Simulation summary

PET-OMAD-S (machine-learned potential) run on Ga3InSb4 (space group P-43m) finished: energy of formation = -0.10 eV per atom
HSE run on GaInSe2, two-dimensional crystal finished: computed band gap = 2.26 eV
PET-MAD-S 1.6 (machine-learned potential) run on C3GeSi3Sn (space group Pm) finished: energy of formation = 0.41 eV per atom
r²SCAN run on Ag3H4LiPd2 (space group Amm2), +2% axial strain along [100] at fixed cross-section finished: density of states within about 0.2 eV of the Fermi level = 0.110 states/eV per atom